Simulation summary

Compound & System & Method & Remark & Result \\
\hline
polar o-phase (Pca21) ZrO2 (001) film with 6 layers of metal ions and vacuum on both sides & P_s along c, 1×2 surface mesh, O²⁻ added to and removed from the positive and negative faces respectively, 1 each per 53 Å² cell & r2SCAN+rVV10 & not checked against measurements; it may have no barrier to the lower form; rough, as the bare film leaves this phase; only metastable & energy of the modified slab minus that of the bare slab, per pair of charges added to the faces 2.571 eV \\
free-standing (111) slab of nonpolar orthorhombic (Pbcn) Hf0.5Zr0.5O2 with 5 cation layers & indexed with a = 4.9 Å, b = 5.7 Å, c = 5.2 Å, alternating Hf/Zr layers, coverage of 4 H2O per 48 Å² surface cell on each side & r2SCAN on r2SCAN+rVV10 geometries & the same calculation in r2SCAN+rVV10 missed its lab check; the bare film is only metastable & average adsorption energy E_ads per H2O molecule, referenced to the clean slab (negative if favourable) -1.307 eV \\
unsupported (001) nanosheet comprising 6 cationic layers of t-HfO2 (P42/nmc) & both surfaces with 1 × (2 Cl in place of one O) per 25 Å² cell each, indexed to a 3.6 Å × 3.6 Å × 5.2 Å cell & r2SCAN+rVV10 & not checked against measurements; the bare film is only metastable; it may have no barrier to the lower form; only metastable & ΔE per O → 2 Cl exchange vs. the bare slab (HCl in, H2O out, negative if favorable) -0.364 eV; change in ionization potential relative to the bare film (from the bulk VBM, averaged over both surfaces) 0.94 eV \\